Cd-doped monoclinic ZrO₂ (P21/c) with Cd on 6.25% of cation sites and charge-compensating vacancies on 3.12% of O sites (relaxed lattice parameters and positions (zero stress), one Zr₃₀Cd₂O₆₂ SQS, no configurational averaging) was studied in r2SCAN+rVV10, where its mean static permittivity (at fixed strain) equals 19.3, its lowest principal static permittivity (at fixed strain) equals 16.5, its middle principal static permittivity (at fixed strain) equals 20.2 and its highest principal static permittivity (at fixed strain) equals 21.1.
An O atom (bonded to 3 Ga at 1.85 to 1.91 Å) in amorphous Ga-Zn oxide (Ga:Zn = 2:1) (defect-free, quenched sample 2) was studied in r2SCAN with semicore states (remark: such values missed their lab check; a learned potential made the glass), where its quadrupole coupling C_Q of ¹⁷O equals 6.17 MHz.
The reaction MoO2Cl2 → MoO2Cl* + Cl* at a full inhibitor layer of aniline (bound by aniline → C6H6N* + ½ H2; 2.6 per nm²) on bare Mo(110) slab (1.54 nm² surface unit cell, gas-phase pressure of 10 Pa) was studied in transition-state theory on optB88-vdW//r2SCAN+rVV10 (remark: not checked against measurements; from a constrained structure, not a true saddle; the adsorbed precursor is ionized, so this holds only at about one per cell; the product can fall back, so it assumes a further step that takes 1 s; the top may be a constrained point on the way into the layer; with estimated vibrations), where its log10 of the net rate per site in s⁻¹, ignoring competing reactions (250 °C) equals -8.7, its log10 of the net rate per site in s⁻¹, ignoring competing reactions (400 °C) equals -10.0 and its log10 of the net rate per site in s⁻¹, ignoring competing reactions (550 °C) equals -10.7.
Within r2SCAN on r2SCAN+rVV10 geometries, the reaction Si-H + H2O → Si-OH + H2 of one molecule with one Si-H bond in hydrogenated amorphous silicon carbonitride (SiCN:H) with 21% H (modelled as Si46N32C26H28) (at one 1.49 Å bond picked as typical, with the attacked Si bonded to 1 H, 1 N and 2 C, and the leaving H to 1 Si) (remark: barely checked against measurements; the glass is a bond-switching model; this glass's gap and easiest reactions may be those of defects; probably about 0.2 eV too low, to judge by coupled cluster on molecules) is found to have a transition-state energy (relative to the free gas and the empty glass) of 1.60 eV.
CaPtGe (Pnma, orthorhombic) (r2SCAN-optimized geometry with lattice parameters b < a < c) was studied in HSE06, where its product ρλ of resistivity and mean free path (constant mean free path, along a) equals 25.3 ×10⁻¹⁶ Ω m², its product ρλ of resistivity and mean free path (constant mean free path, along b) equals 13.9 ×10⁻¹⁶ Ω m², its product ρλ of resistivity and mean free path (constant mean free path, along c) equals 17.0 ×10⁻¹⁶ Ω m² and its product ρλ of resistivity and mean free path (constant mean free path, from the conductivity's mean over directions) equals 17.6 ×10⁻¹⁶ Ω m².
gaseous SeCl (name: selenium monochloride) was studied in ωB97M-V//ωB97X-D3(BJ), where its change in the cation's energy on relaxing from the neutral's geometry equals -0.10 eV and its change in the anion's energy on relaxing from the neutral's geometry equals -0.13 eV.
The reaction MoO2Cl* + H2 → MoHO2* + HCl on amorphous WO3 with 4.1 OH per nm² (a model of tungsten's native oxide), carrying the product of O-H* + MoO2Cl2 → O-MoO2Cl* + HCl (1.46 nm² cell) was studied in rev-vdW-DF2//r2SCAN+rVV10 (remark: not checked against measurements; a lower path may exist; one patch of a glass that a learned potential made; the precursor's own reaction is doubtful), where its activation barrier (from the adsorbed state) equals 1.34 eV and its transition-state energy (relative to the separated reactants) equals 1.31 eV.
the gas-phase dissociative ionization e⁻ + NbBr3 → NbBr2⁺ + Br + 2 e⁻ was studied in r2SCAN-D4//ωB97X-D3(BJ) (remark: not checked against measurements), where its thermochemical threshold energy at 0 K equals 11.59 eV.
Within optB88-vdW//rev-vdW-DF2, the reaction cyclo[CH(Si)CHCHCHCH]* → (Cp)* + Si* on Si/Ti-terminated C54-TiSi2(131) (axes a < b < c) (remark: not checked against measurements) is found to have a reaction energy (each species adsorbed separately) of -1.08 eV.
Within LAK on r2SCAN geometries, a Zn atom (bonded to 4 O; 3.45 Å from the defect) at an O vacancy holding one H (charge +1; as H on metal; the missing O was bonded to 2 In and 1 Ga; nearest metals Ga at 1.8 Å, In at 2.2 Å, In at 2.4 Å, Ga at 3.4 Å and Zn at 3.5 Å) in amorphous mixed oxide of indium, gallium and zinc in the atomic proportions 3:1:2 (remark: such values missed their lab check; a learned potential made the glass) is found to have a quadrupole coupling C_Q of ⁶⁷Zn of 10.9 MHz.
Ba-doped monoclinic HfO₂ (P21/c) with Ba on 3.12% of cation sites and charge-compensating vacancies on 1.56% of O sites (on a (111) polar-phase template at +1% epitaxial strain, in its own energetically favored orientation, one Hf₃₁BaO₆₃ quasirandom configuration) was studied in r2SCAN+rVV10 (remark: not checked against measurements), where its energy relative to the polar Pca21 film equals 27.1 meV per formula unit.
Within r2SCAN, W replacing Al in zincblende aluminum phosphide is found to have a distance from the W atom to its nearest neighbour, P (charge +2) of 2.35 Å, a displacement of the W atom from the lattice site (charge +2) of 0.04 Å, a distance from the W atom to its nearest neighbour, P (charge +1) of 2.38 Å and a displacement of the W atom from the lattice site (charge +1) of 0.04 Å.
polar orthorhombic (Pca21) HfO2 ((001) film at -2% biaxial strain, uniform polarization reversal with oxygen crossing the cation planes, through Pbcm) was studied in r2SCAN (remark: not checked against measurements), where its switching barrier equals 173.9 meV per formula unit and its spontaneous polarization (half the charge switched along c) equals 67.8 μC/cm².
CHCF₂* → CCF₂* + H* on Ir(111) was studied in harmonic transition-state theory on rev-vdW-DF2 (remark: this method missed its lab check on barriers), where its log10 of the forward rate constant in s⁻¹ (200 °C) equals 9.6, its log10 of the forward rate constant in s⁻¹ (300 °C) equals 10.2, its log10 of the forward rate constant in s⁻¹ (400 °C) equals 10.7 and its log10 of the backward rate constant in s⁻¹ (300 °C, per site at unit coverages) equals 7.7.
O-site Cl in amorphous In-Zn mixed oxide ([In]:[Zn] = 5:1) (parent site O, CN = 3: Zn 1.90 Å, In 2.09 Å, In 2.22 Å, Fermi level: CBM, references: ½Cl₂, ½O₂) was studied in r2SCAN (remark: a learned potential made the glass; not checked against measurements; one site in one model), where its formation energy (charge +1) equals 0.46 eV.
Within RPBE//r2SCAN+rVV10, the reaction H2 → H* + H* on bare Co(0001) (0.84 nm² cell) (remark: r2SCAN+rVV10 missed its lab check on barriers) is found to have an activation barrier (from the adsorbed state) of 0.07 eV and a transition-state energy (relative to the separated reactants) of 0.06 eV.
Within r2SCAN+rVV10, a Si atom (in Cl2HSi; bonded to H and 2 Cl, and to Si of the surface) of reacted SiHCl3 (split into Cl2HSi (on Si) and Cl (on Si)) on p(2×2) asymmetric-dimer reconstruction of clean Si(100) (adsorbed at a surface density of 0.85 × 10¹⁴ per cm²) (remark: other products may be lower) is found to have a bond length Si-H of 1.48 Å, a shortest bond length Si-Cl of 2.06 Å, a longest bond length Si-Cl of 2.07 Å, a bond length Si-Si (to the surface) of 2.33 Å and a height above the adsorbate-free surface's top heavy atom of 1.8 Å.
Within transition-state theory on r2SCAN+rVV10 (no better than guessing on published processes), the initial uptake of bis(cyclopentadienyl)dihydridomolybdenum with no inhibitor on bare Mo(110) versus amorphous TiO2 with 4.1 OH per nm² (precursor at 10 Pa) (remark: this method missed its lab check on sticking probabilities; first steps on ideal surfaces, not a film's selectivity; one patch of a glass that a learned potential made; the limits are for a further step that takes 1 s or no time; this approach missed its lab check on selectivity; uptake on Mo(110) may be too high) is found to have a lower limit of log10 of the uptake rate on Mo(110) over that on TiO2 (150 °C) of 0.0 and a upper limit of log10 of the uptake rate on Mo(110) over that on TiO2 (150 °C) of 5.5.
The Na interstitial in 4H-silicon carbide (4H host, orientation-averaged, 1×10²⁰ defects per cm³ in charge state +1, scattering by free electrons and holes omitted) was studied in PBEsol (partly with r2SCAN force constants) + T-matrix and Boltzmann transport (remark: the same calculation in r2SCAN missed its lab check on dopants that give free carriers; the defect's scattering is probably a little low; from a small supercell, whose images affect the defect strongly), where its lattice thermal conductivity at 300 K (free paths limited by boundaries to 20 nm) equals 24.6 W/(m K), its lattice thermal conductivity at 300 K (free paths limited by boundaries to 100 nm) equals 57.9 W/(m K) and its lattice thermal conductivity at 300 K (free paths limited by boundaries to 1000 nm) equals 137 W/(m K).
Within DLPNO-CCSD(T)/CBS//B3LYP-D4 plus ωB97M-V/SMD solvation, GeH(OH)₂–SiH₃ + H2O (aqueous Ge–Si cleavage, SiGe cluster model) (direct reaction in pure water with 3 more waters included explicitly, no intermediate adduct) (remark: this method missed its lab check; in ωB97M-V/SMD it lies below a neighboring minimum, so is no barrier from that side) is found to have a Gibbs energy of the second transition state relative to the separated reactants (2 H transfers, 25 °C) of 167.5 kJ/mol.
Within r2SCAN+rVV10, the reaction Ti* + 4 F* + 3 Sn(acac)2(g) → Ti vacancy + TiF(acac)3(g) + 3 SnF(acac)(g) at a top Ti atom (originally bonded to 4 O and 2 F) on anatase TiO₂(101) after fluorination to 10.3 F nm⁻² (cell area 1.16 nm²) (remark: this method missed its lab check on which materials etch) is found to have an overall reaction energy per atom removed of 3.65 eV.
gas-phase SnCl(NH₂)₃ fragmentation yielding SnCl(NH₂)₂ and NH₂ was studied in PBE0-D3(BJ)//ωB97X-D3(BJ) (remark: not checked against measurements), where its bond dissociation energy at 0 K equals 2.94 eV.
Within r2SCAN, a Ga atom (neighbours O at 1.96, 2.02, 2.04, 2.06 and 2.23 Å; H at 1.61 Å; nearest metal Ga at 2.99 Å; 1.61 Å from the defect) at interstitial H (charge -1; as H on metal; nearest metals Ga at 1.6 Å, Ga at 2.6 Å, Ga at 3.1 Å, Ga at 3.2 Å and Ga at 3.3 Å) in amorphous In-Ga-O with In:Ga = 1:5 (remark: such values missed their lab check; a learned potential made the glass; usually not the lowest form at this charge) is found to have a quadrupole coupling C_Q of ⁷¹Ga of -14.8 MHz and a field-gradient asymmetry η of 0.26.
Within PBEsol, Cl on the Sc site at the Σ5 (310)[001] symmetric tilt grain boundary of L1_2 Al₃Sc (segregant areal density 0.95 nm^-2) (remark: not checked against measurements) is found to have a segregation energy from the same sort of site in bulk Al3Sc (negative if bound) (most stable site) of -1.51 eV.
A Zn atom (bonded to 4 O at 1.85 to 2.09 Å) in amorphous InGaZnO4 (cooled at 3 K/ps) (defect-free, quenched sample 5) was studied in r2SCAN (remark: such values missed their lab check; a learned potential made the glass), where its quadrupole coupling C_Q of ⁶⁷Zn equals 26.4 MHz and its field-gradient asymmetry η equals 0.58.
wurtzite AlN:Mg,Zr (25 cation% Mg, 25 cation% Zr, substituted as whole cation columns along c) (Al₂₄Mg₁₂Zr₁₂N₄₈ supercell, zero stress) was studied in PBEsol, where its longitudinal sound speed along c at open circuit equals 7.78 km/s.
a free pair of neutral silicon and ruthenium atoms (lowest state found, referenced to the free atoms) was studied in scalar-relativistic ωB97M-V (remark: not checked against measurements), where its interaction energy (0.2 Å apart) equals 11116.0 eV, its interaction energy (0.25 Å apart) equals 6808.1 eV, its interaction energy (0.3 Å apart) equals 4464.3 eV, its interaction energy (0.35 Å apart) equals 3103.4 eV, its interaction energy (0.4 Å apart) equals 2220.3 eV and its interaction energy (0.45 Å apart) equals 1588.8 eV.
Within ωB97X-D3(BJ), gaseous TiCl3(acac)⁺ (doublet, cation of: (acetylacetonato)trichlorotitanium) is found to have a zero-point energy of 3.164 eV.
Within rev-vdW-DF2 on r2SCAN+rVV10 geometries, one Bi atom on a free-standing pristine ZrS₂ monolayer with the octahedral 1T structure (remark: the same calculation in r2SCAN+rVV10 missed its lab check; may not be converged) is found to have a binding energy (at its deepest site, against the free atom, positive if bound) of 1.03 eV and an energy relative to the free atom (at the transition state for passing through) of 2.24 eV.
Within HSE06, the Fe interstitial in β-silicon nitride (P6₃/m, hexagonal) (charge 0, spin 1, about S6 symmetry, nucleus: N with 3 Si at 1.73 Å, 3.3 Å from the atom with the most spin, mean of 6 alike) is found to have a principal ¹⁴N hyperfine value (smallest in size) of -1.83 MHz, a principal ¹⁴N hyperfine value (middle in size) of -2.13 MHz, a principal ¹⁴N hyperfine value (largest in size) of -2.16 MHz and a core-polarization part of the isotropic ¹⁴N hyperfine coupling of 0.04 MHz.
Within LAK on r2SCAN geometries, a Zn atom (bonded to 5 O; 2.75 Å from the defect) at interstitial H (charge -1; as a hydroxyl; nearest metals Ga at 2.4 Å, Zn at 2.6 Å, Zn at 2.8 Å, In at 2.9 Å and Ga at 3.0 Å) in amorphous mixed oxide of indium, gallium and zinc in the atomic proportions 4:2:3 (remark: such values missed their lab check; a learned potential made the glass; metals trap two of the electrons, and in HSE06 such forms are almost never as stable as charge +1) is found to have a quadrupole coupling C_Q of ⁶⁷Zn of 15.1 MHz.
Within PBE0-D3(BJ)/SMD//B3LYP-D4, the aqueous-phase reaction of H2O with the hydrogen-terminated Si10 cage that cleaves the SiF₂-Si bond at an edge site representing the (100) surface (3 additional explicit water molecules, pure water, associative mechanism) (remark: this method missed its lab check) is found to have a Gibbs energy of the product complex relative to the separated reactants (25 °C) of -59.4 kJ/mol.